Simulation summary

Pnma SrGd2O4(001) on top of Pbam Ca2SnO4(101) by r2SCAN+rVV10 → work of separation 1.56 J/m², closest atomic contact across the interface 2.17 Å, interface dipole (ID) 0.983 eV
Im-3m Nb(110) on Fm-3m YN(100) by r2SCAN+rVV10 with HSE06 band edges (remark: this method failed a lab check: a barrier's change between two metals on one substrate) → φBn -0.238 eV, φBp 1.30 eV
R-3m RbTbSe2(10-14) on F-43m SiC(110) by r2SCAN+rVV10 → work of separation 1.36 J/m², closest atomic contact across the interface 2.41 Å, interface dipole (ID) -2.04 eV
CoAl(110) on N-ended TaN(0001) (tungsten carbide structure) by r2SCAN+rVV10 → work of separation 4.22 J/m², work of adhesion (capped at twice the metal surface energy) 4.22 J/m², wetting angle 54.7 °, equilibrium interfacial distance d0 1.32 Å
K5Na3Ta3Nb5O24 [P1] by r2SCAN meta-GGA → magnetization M 0.00 Bohr magnetons per atom
Ti6N5 [C2/m] by r2SCAN meta-GGA → ρ_calc 5.23 g/cc, energy relative to competing phases -31 meV atom⁻¹, cohesive energy of the solid 6.59 eV/atom, Fermi-level density of states 0.45 per eV per atom
Ti2GaGe3 [C222], (011) surface by r2SCAN meta-GGA → specific surface energy 1.32 J/m²
C49 HfSi2 [Cmcm] by r2SCAN meta-GGA → modulus of elasticity in shear 102 GPa, Young's modulus E 244 GPa
BaHfxTi1−xO3 (x = 0.75)/LaAlxLu1−xO3 (x = 0.5) heterojunction on PrScO3(001) by a dielectric-dependent hybrid + SOC (remark: this method failed a lab check: barrier for electrons) → conduction band offset (LaAl0.5Lu0.5O3 relative to BaHf0.75Ti0.25O3) 2.30 eV
Fm-3m Ag(100) on P-43m Cu3TaS4(100), fit 4 by r2SCAN+rVV10 (remark: this method failed a lab check: work of separation) → work of separation 0.972 J/m²
Pnma Ca2GeO4(010)/P63/mmc MgMoN2(0001) by r2SCAN+rVV10 with HSE06 band edges → valence band offset (Ca2GeO4 relative to MgMoN2) -5.67 eV, conduction band offset (Ca2GeO4 relative to MgMoN2) -1.49 eV
I4/mmm Pa(101) on top of I41/amd YSi2(101) by r2SCAN+rVV10 → work of separation 3.41 J/m², closest atomic contact across the interface 2.86 Å, work function of Pa minus that of YSi2 -1.17 eV
P-62m Pd2Si(10-10) on top of Im-3m Cs(110) by r2SCAN+rVV10 → work of separation 1.03 J/m², closest atomic contact across the interface 3.29 Å, work function of Pd2Si minus that of Cs 2.60 eV
Hf3GaC2 [P63/mmc] by r2SCAN meta-GGA → enthalpy of formation -0.95 eV/atom
I4/mmm WSi2(001) on top of P63mc GaN(10-10) by r2SCAN+rVV10 (remark: this method failed a lab check: work of separation) → work of separation 2.92 J/m²
P42/mnm RuO2(101) on top of C2/m AlWO4(20-1) by r2SCAN+rVV10 (remark: this method failed a lab check: work of separation) → work of separation 0.781 J/m²
a-Si0.6La0.4O1.8/GaN heterojunction by r2SCAN meta-GGA (remark: a learned potential made the glass) → insulator density 4.08 g/cc, high-frequency dielectric constant of the insulator 2.96
P21/c MoO2(010) on R-3 In6WO12(0001) by r2SCAN+rVV10 with HSE06 band edges (remark: this method failed a lab check: a barrier's change between two metals on one substrate) → φBn 0.332 eV, φBp 3.39 eV
P63/mmc Ti2AlC(0001) on Pm-3m YAg(110), fit 3 by r2SCAN+rVV10 → work of separation 3.02 J/m², closest atomic contact across the interface 2.70 Å, work function of Ti2AlC minus that of YAg 1.38 eV
I41/amd Sn(100) on Pm-3m ThRh3(111) by r2SCAN+rVV10 → work of separation 3.01 J/m², closest atomic contact across the interface 2.61 Å, work function of Sn minus that of ThRh3 0.201 eV
P-3m1 Sb2Te(0001) on P4/nmm SmSF(001) by r2SCAN+rVV10 with HSE06 band edges (remark: this method failed a lab check: a barrier's change between two metals on one substrate; 4f levels left out) → φBn 0.0823 eV, φBp 1.96 eV
In2Si2O7 [P21/c] by r2SCAN meta-GGA → ρ_calc 5.05 g/cc, energy relative to competing phases -21 meV atom⁻¹, cohesive energy of the solid 5.58 eV/atom; vs expt.: In2Si2O7 (C2/m): density 5112 kg/m³
P63mc CdSe(0001)A/Fm-3m Mg2Ge(111) by r2SCAN+rVV10 with HSE06 band edges → valence band offset (CdSe relative to Mg2Ge) -1.35 eV, conduction band offset (CdSe relative to Mg2Ge) -0.314 eV
Mg4Te3Se [P-4m2] by r2SCAN+rVV10 → V/N 31.4 Å^3/atom